DFT results

Calculations on the Ta(CH3O)2(OH)3 + H2O → Ta(CH3O)(OH)4 + CH3OH protolysis transition state in the gas phase (singlet path) with ωB97X-D3(BJ) yield a length of the breaking Ta–O bond of 2.18 Å, a Ta–O Mayer BO (bond being broken) of 0.54, a length of the breaking H–O bond of 1.22 Å, a H–O Mayer BO (bond being broken) of 0.49, a length of the forming Ta–O bond of 2.20 Å and a Mayer bond order of the incipient Ta···O bond of 0.57. Calculations on the third intermediate in the aqueous cleavage of the Ta-O bond of TaO(OH)2-OTaO(OH)2 (a cluster model of Ta2O5) by HF2⁻ with NH4⁺ (3 further explicit waters, etchant at 1 mol/L, its parts already together, a path on which the metal first binds the new group; at this point: with the bond whole and a new group other than water on the metal) with B3LYP-D4/C-PCM yield an interatomic distance r(Ta-O) for the bond to the departing group of 2.100 Å. With B3LYP-D4/C-PCM, we obtain for the TaO(OH)2-OTaO(OH)2 cluster model of Ta2O5 at the fourth transition state of its aqueous Ta-O bond cleavage by HF2⁻ (3 further explicit waters, etchant at 1 mol/L, a path on which the metal first binds the new group; at this point: 2 H transfers) an interatomic distance r(Ta-O) for the bond to the departing group of 2.004 Å and an absolute value of the imaginary frequency of 644 cm^-1.